Calculated properties

Task: estimate the r²SCAN + spin-orbit coupling result for Al4BaO7 (space group Pnma, #62).
Answer: valence-band spin-splitting energy 0.00 meV, coefficient α of the SOC-induced valence-band spin splitting 0.00 eV Å, spin splitting of the conduction band 0.00 meV and spin-splitting strength α in the conduction band 0.00 eV Å

Q: What does r²SCAN + spin-orbit coupling give for Li2In2Te3Se (space group C2)?
A: The valence-band ΔSO is 0.73 eV, the valence-band spin-splitting energy is 4 meV, the coefficient α of the SOC-induced valence-band spin splitting is 0.19 eV Å, the spin splitting of the conduction band is 6 meV and the spin-splitting strength α in the conduction band is 0.30 eV Å.

Q: What does r²SCAN+rVV10 give for CdPbSrCl6 (space group P4_2nm, #102)?
A: The EFG tensor eigenvalue Vzz for Cd is -1.87 ×10²¹ V/m² and the EFG asymmetry (Cd) is 0.08.

Q: What does r²SCAN+rVV10 give for MgCu2Cs2Br6 (space group C2/m, #12)?
A: The VB1–VB2 splitting is 0.00 eV.

Task: estimate the r2SCAN result for GaCu3Hf2 (space group Fmmm, #69).
Answer: total DOS at the Fermi energy calculated with SOC 0.70 per eV per atom

Task: estimate the r2SCAN result for PdIrTa2 (space group P4/mmm, #123).
Answer: incompressibility 251 GPa

Task: estimate the r2SCAN result for Ru4Hf3P4 (space group Immm, #71).
Answer: interband part of Im ε(ω) at a photon energy of 3 eV 18 and interband part of Im ε(ω) at a photon energy of 5 eV 12

Task: estimate the r2SCAN result for AlRhTi2 (space group I4/mmm, #139).
Answer: interband part of Im ε(ω) at a photon energy of 3 eV 17 and interband part of Im ε(ω) at a photon energy of 5 eV 9.8

Q: What does r2SCAN give for Y6P5S (space group C2/m, #12)?
A: The interband part of Im ε(ω) at a photon energy of 3 eV is 8.3 and the interband part of Im ε(ω) at a photon energy of 5 eV is 8.4.

Task: estimate the r2SCAN result for Cr2W3V (space group P4/mmm, #123).
Answer: ε′(633 nm) 5.9 and ε2 at 633 nm 28

Task: estimate the r2SCAN result for Al2Y5As (space group I4/mcm, #140).
Answer: L* value 74, CIE 1976 a* coordinate 0.00, CIELAB b* (+ yellow, − blue) 8 and CIELAB chroma C* 8

Q: What does r2SCAN give for Cu16MgY2 (space group R3m, #160)?
A: The yttrium 4d occupation number per atom is 2.2, the occupied Y 4d band centre relative to EF is -2.77 eV, the copper 3d occupation number per atom is 9.8 and the occupied Cu 3d band centre relative to EF is -3.18 eV.